DFT results

rev-vdW-DF2 gives the band of the O-H stretch of OH bonded to Si (one mode per cell) at the reacting site before the step O-SiH2I* + H2O → O-SiH2(OH)* + HI (earlier: SiH2I2 binds at O-H and loses I as HI) on α-cristobalite SiO2(101) with 4.9 single silanols per nm² (1.6 nm² cell) (remark: such values missed their lab check in r2SCAN+rVV10) a harmonic wavenumber of 3708 cm-1.
DFT-PBEsol gives the band of the twist of NH2 bonded to Hf and Si (mixed with the rock of NH2 bonded to Hf and Si; the 3rd highest in wavenumber of 3 such; one mode per cell) at the reacting site after the step N-H* + HfBr4 → N-HfBr3* + HBr on β-Si3N4(0001) with 6.0 NH2 and 6.0 NH per nm² (1.5 nm² cell) (remark: such values missed their lab check in r2SCAN+rVV10; the product may have lower forms; less sure, as it couples to atoms that were held) a harmonic wavenumber of 669 cm-1.
rev-vdW-DF2 predicts that the band of the antisymmetric C-H stretch of CH3 bonded to three Mo (the higher in wavenumber of 2 such; one mode per cell) at the reacting site after the step NMe2* → NMe* + CH3* (earlier: NMe2 is adsorbed alone) on bare molybdenum (110) substrate (1.1 nm² supercell) (remark: such values missed their lab check in r2SCAN+rVV10; the product may have lower forms) has a harmonic wavenumber of 2760 cm-1.
r2SCAN+rVV10 predicts that the band of the bend of OH bonded to two Hf (the 2nd highest in wavenumber of 4 such; one mode per cell) at the reacting site before the step O-H* + HfCl4 → O-HfCl3* + HCl on amorphous HfO2 with 6.7 OH per nm² (1.2 nm² cell) (remark: such values missed their lab check in r2SCAN+rVV10; one small patch, and a learned potential made the glass) has a harmonic wavenumber of 760 cm-1 and a harmonic wavenumber with D in place of H of 616 cm-1.